Task: estimate the PBEsol result for the point defect Al_Zn in ordered Cd0.5Zn0.5O (No. 156) (-2.4% biaxial strain in the (0001) plane (indexed on the ordered cell), 1 in 9).
Answer: ΔE_sub -3.71 eV

Q: What does LDA give for the point defect W_Zr in ZrCl3 (No. 193) (1 out of 6) (remark: doubtful: it includes the strain energy of another functional's geometry)?
A: The ΔE_sub is 4.68 eV.

Q: What does r2SCAN give for the point defect Ni_Cu in Cu2ZnGeTe4 (No. 121) (1 out of 8)?
A: The ΔE_sub is 0.37 eV.

Task: estimate the SevenNet-l3i5 (machine-learned potential) result for the point defect N_O in rock-salt CdO (1 out of 16).
Answer: ΔE_sub 4.01 eV

Q: What does SCAN give for the point defect B_C (site 1 of 2) in epsilon-Fe2N-type W2C (1 out of 9) (remark: doubtful: it includes the strain energy of another functional's geometry)?
A: The ΔE_sub is -0.07 eV.

Q: What does r2SCAN give for the point defect As_S (site 1 of 6) in ordered Hg0.5Zn0.5S (No. 156) (1 out of 18)?
A: The ΔE_sub is 1.73 eV.

Q: What does PBEsol give for the point defect Sb_Si in ordered IrSi0.25Ge0.75 (No. 146) (1 out of 4)?
A: The ΔE_sub is 1.72 eV.

Task: estimate the PET-MAD-S 1.6 (machine-learned potential) result for the point defect Pd_Cu in LaCu2In (No. 225) (1 out of 16).
Answer: ΔE_sub -0.88 eV

Q: What does LDA give for the point defect Zn_Ga (site 1 of 2) in ordered In0.2Ga0.4Al0.4As (No. 8) (1 out of 6) (remark: doubtful: it includes the strain energy of another functional's geometry)?
A: The ΔE_sub is 0.58 eV.

Q: What does MACE-MPA-0+D3(BJ) (machine-learned potential) give for In substituting for Mg in MgAl2SiO6 (P-3m1) (1 in 4)?
A: The ΔE_sub is 2.88 eV.

Q: What does PBE+D3(BJ) give for the point defect P_Se in ordered ReS1.5Se0.5 (No. 6) (1 out of 4)?
A: The ΔE_sub is 0.16 eV.

Task: estimate the MACE-MPA-0 (machine-learned potential) result for the point defect S_N in NbZrN2 (No. 187) (1 out of 18).
Answer: ΔE_sub 2.24 eV

Task: estimate the r²SCAN+D4 result for the point defect Cu_Zn in a sheet of ZnGa2S4 (1 out of 4) (remark: doubtful: it includes the strain energy of another functional's geometry).
Answer: ΔE_sub 1.46 eV

Q: What does PBEsol give for the point defect Ag_Li in LiBC (No. 194) (1 out of 18) (remark: doubtful: it includes the strain energy of another functional's geometry)?
A: The ΔE_sub is 2.82 eV.

Task: estimate the PBEsol result for the point defect In_Sn in ZnSnO3 (No. 155) (1 out of 8).
Answer: ΔE_sub 1.99 eV

Q: What does PET-OMAD-S (machine-learned potential) give for the point defect B_C (next to 6 Ti) in Ti3NbAl2C2 (No. 156) (1 out of 8)?
A: The ΔE_sub is 1.60 eV.

Q: What does MACE-MPA-0 (machine-learned potential) give for Ta substituting for Ti in BaSrHfTiO6 (I-4) (1 in 4)?
A: The ΔE_sub is 0.05 eV.

Q: What does PBE give for La substituting for Sr in Sr2HfRuO6 (C2/m) (1 in 8)?
A: The ΔE_sub is -1.33 eV.

Q: What does PBE give for the point defect Cd_Al (6-fold site) in ordered In0.5Ga0.5AlO3 (No. 8) (1 out of 6)?
A: The ΔE_sub is 6.03 eV.

Q: What does SevenNet-l3i5 (machine-learned potential) give for Ge substituting for Ga in beta-HGaO2 (Pmn21) (1 in 8)?
A: The ΔE_sub is 1.79 eV.

Q: What does LDA give for the point defect Cd_Ga in chalcopyrite CuGaSe2 (1 out of 8)?
A: The ΔE_sub is 0.61 eV.

Task: estimate the PW91 result for the point defect P_N in MoN (No. 156) (1 out of 18) (remark: doubtful: it includes the strain energy of another functional's geometry).
Answer: ΔE_sub 1.36 eV

Task: estimate the PET-OMat-S (machine-learned potential) result for the point defect Au_Pt in L10 NiPt (1 out of 16).
Answer: ΔE_sub 0.48 eV

Task: estimate the LDA result for the point defect Se_P in In3NPAs (No. 156) (1 out of 4).
Answer: ΔE_sub -0.54 eV

Task: estimate the SCAN result for the point defect Ga_C in BC8 C (1 out of 32) (remark: doubtful: it includes the strain energy of another functional's geometry).
Answer: ΔE_sub 6.88 eV

Q: What does MACE-MPA-0+D3(BJ) (machine-learned potential) give for the point defect Cl_O (next to 1 Ge and 2 Sn) in ordered Sn0.5Ge0.5O2 (No. 13) (1 out of 16)?
A: The ΔE_sub is 3.41 eV.

Task: estimate the PBE result for the point defect Cl_O (site 1 of 4) in ordered Mg0.25Zn0.75O (No. 156) (1 out of 16).
Answer: ΔE_sub 2.49 eV

Task: estimate the PBEsol result for the point defect In_Si (site 1 of 2) in ordered Ge1.5Si1.5N4 (No. 5) (1 out of 6) (remark: doubtful).
Answer: ΔE_sub 4.25 eV

Q: What does revTPSS give for the point defect N_O (3-fold site) in InCu7O4 (No. 12) (1 out of 8) (remark: doubtful: it includes the strain energy of another functional's geometry)?
A: The ΔE_sub is 2.58 eV.

Q: What does PBE+D3(BJ) give for O substituting for N (site 4 of 4) in AlGa3N4 (P3m1) (1 in 16) (remark: doubtful: it includes the strain energy of another functional's geometry)?
A: The ΔE_sub is -0.87 eV.

Q: What does MACE-MPA-0+D3(BJ) (machine-learned potential) give for the point defect Bi_Se (next to 3 In) in ordered In0.5Ga0.5Se0.5Te0.5 (No. 156) (1 out of 8)?
A: The ΔE_sub is 1.61 eV.

Task: estimate the PBE result for Zn substituting for In (site 2 of 2) in ScInN2 (P-3m1) (1 in 9).
Answer: ΔE_sub 0.97 eV